DFT results

[r²SCAN+rVV10] SiMe3(OEt) adsorbed on amorphous HfO2 with 6.7 OH per nm², coverage 0.84 per nm², intact (remark: one small patch, and a learned potential made the glass): shortest O(adsorbate)-Hf(surface) bond length = 2.42 angstrom, largest Δd(Si-O) on adsorption = 0.049 angstrom, largest Δd(C-O) on adsorption = 0.033 angstrom, largest Δd(C-H) on adsorption = -0.011 angstrom